Simulation summary

## BLaN2 (space group R-3c)
HSE06 results
calculated bandgap: 3.1 eV

## CoFe2Sn (space group F-43m)
r2SCAN results
mass per unit volume: 9.03 g cm⁻³
formation energy with respect to competing phases: 194 meV/atom
energy of cohesion: 4.26 eV atom⁻¹
DOS at the Fermi level: 0.91 per eV per atom

## scandium oxide (Sc2O3) (space group R-3c)
a search for hops corrected in HSE06 (with a learned potential, which alone relaxed some or all structures) results
activation energy for oxygen migration in all three dimensions by the vacancy mechanism, calculated with HSE06: 1.00 eV

## Hf2N2Zr (space group R-3m), beryllium interstitial defect (Be_i)
r2SCAN results
Be binding energy (one added atom): -1.47 eV
ΔV_rel(Be_i): 8.1 Å3
change in the cell's net magnetic moment due to a single beryllium interstitial: 0.00 μB

## SbSc3Te2 (010) (space group Cmcm)
r2SCAN+rVV10 results
γ_surf: 0.9 J m-2

## Cu7Zn5 (space group P-1)
r2SCAN results
shear modulus μ: 47 GPa
Young's modulus: 127 GPa

## PdAuO2 (space group C2/m), (20-1) surface
r2SCAN results
γ_surf: 0.6 J m-2

## AlGaO4Zn (space group Imma)
TASK results
excess of the minimum direct energy gap over Eg (DFT, TASK functional): 0.04 eV

## Bi2Mg4O9 (10-10) (space group P-3c1)
r2SCAN+rVV10 results
γ_surf: 1.5 J m-2

## rock-salt hafnium nitride (100)
the study of adsorption in BEEF-vdW (on RPBE's structures) results
Bayesian error estimate σ for the adsorption energy of hydrogen (BEEF-vdW): 0.18 eV

## HfMoN (001) (space group P4/nmm)
the study of adsorption in HSE06+D4 (starting from r2SCAN's structures) results
E_ads(O) from HSE06+D4: 0.82 eV

## LiTeBr4 (space group Cccm), (011) surface
r2SCAN+rVV10 results
γ_surf: 0.1 J m-2

## Hf5N5Zr (space group C2/m), manganese interstitial defect (Mn_i)
r2SCAN results
Mn binding energy (one added atom): -4.47 eV
ΔV_rel(Mn_i): 13.1 Å3
change in the cell's net magnetic moment due to a single manganese interstitial: 0.00 μB

## Cu6LaSi2 (space group P4/mmm)
r2SCAN results
bulk modulus B0: 124 GPa

## CaFeLaO6Sn (space group Pc)
r2SCAN results
shear modulus μ: 80 GPa
Young's modulus: 207 GPa

## tetradymite-type Sb2SeTe2 (space group R-3m)
r2SCAN+rVV10 results
heat of formation: -0.2 eV atom⁻¹

## Cu16FeLa7O32 (space group C2)
r2SCANh results
calculated bandgap: 1.2 eV

## diselenium pentoxide (Se2O5) (space group P21/c)
HSE06 results
calculated bandgap: 4.7 eV

## C4Ti3V (space group Cmmm)
r2SCAN results
mass per unit volume: 5.14 g cm⁻³
formation energy with respect to competing phases: 14 meV/atom
energy of cohesion: 7.02 eV atom⁻¹
DOS at the Fermi level: 0.29 per eV per atom

## HfVIr (space group Imma)
r2SCAN results
net magnetization: 0.0 Bohr magnetons per atom

## La3CuSnS7 (space group P63)
the study of doping limits (r2SCAN, against HSE06's band edges) results
n-type pinning energy below the CBM: 0.79 eV
p-type dopability limit above the valence band edge: 0.21 eV
larger of the n-type and p-type doping limits: 0.79 eV

## monoclinic zinc diarsenide
HSE06 results
p-type Fermi surface complexity factor calculated with the HSE06 hybrid functional: 3.9
minimum effective mass of holes over all directions at the HSE06 level: 0.14 m₀
largest principal hole effective mass (HSE06): 6.39 m₀
HSE06 minimum direct VB1–VB2 splitting near the VBM: 0.00 eV
assured hole Fermi surface complexity factor (HSE06): 3.9
assured DOS mass md* for holes from HSE06: 0.84 m₀

## BrCs16F15 (space group Fm-3m)
r2SCAN results
atomic volume: 25 Å^3/atom

## Cu4MnTe4 (space group I-42m)
r2SCAN results
bulk modulus B0: 56 GPa